DFT results

crystal; space group; system; method; strain-induced change in total energy [meV/atom]; average in-plane stress (tensile positive) [GPa]
AlGa₂N₃; No. 44; +1.5% (001) biaxial strain; PET-OMat-S (machine-learned potential); 4.199; 3.877